First-principles data

## WMo2Ge4Si2 (No. 42), carbon at the germanium position (next to 4 Ge, 2 Mo, 1 Si and 3 W), 8.33% C
HSE06 results
density of electronic states g(E) within roughly 0.4 eV on either side of the Fermi level: 0.138 states/eV per atom

## rhodium bismuth sulfide (Rh3Bi2S2) (No. 166), aluminum at the rhodium position, 1 in 12
r2SCAN results
density of electronic states g(E) within roughly 0.4 eV on either side of the Fermi level: 0.433 states/eV per atom